Calculated properties

low-density amorphous InGaZnO4 (5.24 g/cm³), O atom (bonded to 1 In, 1 Ga and 1 Zn; 3.03 Å from the defect) at an O vacancy holding two H (charge +2; as one H on metal and a hydroxyl; the missing O was bonded to 2 Ga and 1 Zn; nearest metals Ga at 1.9 Å, Ga at 1.9 Å, Zn at 2.6 Å, In at 3.6 Å and Ga at 3.8 Å) / r2SCAN (remark: such values missed their lab check; a learned potential made the glass) / nuclear quadrupole coupling constant C_Q of ¹⁷O 5.46 MHz / quadrupole asymmetry parameter η 0.39